Simulation summary

We ran r2SCAN meta-GGA on Pb2SnSe2Te [#164] (ε_biax = +4.5% in the (10-10) plane, all other strains zero) and found that its lowest Γ-point phonon frequency excluding acoustic modes (imaginary reported as negative) is -77.18 cm-1.
We ran DFT (PBEsol) on NbFe2In [#225] and found that its single-crystal elastic constant C44 is 109.6 GPa, its Poisson's ratio (Hill) is 0.289, its polycrystalline longitudinal elastic wave velocity v_l is 6.066 km/s, its speed of sound (shear waves, polycrystal) is 3.303 km/s and its θ_D from elastic constants is 456.7 K.
We ran GFN1-xTB (tight binding) on BP [P-6m2] (-3% uniaxial strain along [1-100], other dimensions held) and found that its lowest Γ-point phonon frequency excluding acoustic modes (imaginary reported as negative) is -290.9 cm-1.
We ran BEEF-vdW on Ti4C3N [#221] and found that its E_f is -1.11 eV per atom.
When CaBi2O4 [#12] is calculated with r2SCAN+D3(BJ), the density is 7.368 g cm⁻³, the avg. NN distance r_NN is 2.106 angstrom, the unit-cell edge length a is 18.99 angstrom, the cell length b is 4.232 angstrom, the lattice parameter c is 5.875 angstrom and the interaxial angle β in the conventional cell is 94.54 °.
We ran PET-MAD-S 1.6 (machine-learned potential) on LiHfNO [P-6m2] and found that its bulk modulus B is 171 GPa.
We ran PET-MAD-S 1.6+D3(BJ) (machine-learned potential) on ordered Rb0.5K0.5O [#15] (uniaxially strained by +0.75% along [001]) and found that its lowest Γ-point phonon frequency excluding acoustic modes (imaginary reported as negative) is 66.48 cm-1.
When VTeSe [P2/m] is calculated with r2SCAN+D3(BJ), the density of states within about 0.4 eV of the Fermi energy is 0.566 states/eV per atom, the degree of spin polarisation around E_F is 70.03 %, the maximum zone-centre vibrational frequency of the computational cell is 289.1 cm-1 and the maximum local spin moment is 1.476 μB.
We ran DD-r2SCANH on KNaAu2Te2 [#38] (using the KNaAu2Se2 cell parameters) and found that its computed E_g is 2.42 eV.
When Mg2SnS3O [#8] is calculated with r2SCAN+D3(BJ), the lowest Γ-point phonon frequency excluding acoustic modes (imaginary reported as negative) is 83.11 cm-1.
When ilmenite zinc metastannate ((0001) biaxial strain, ε = -3%) is calculated with r2SCAN meta-GGA (remark: without LO-TO splitting), the highest Γ-point phonon frequency is 668 cm-1.
When VMo [#123] (superlattice with 3/3 periodicity) is calculated with r2SCAN meta-GGA, the resistivity ρ at 300 K is 10.9 μΩ cm.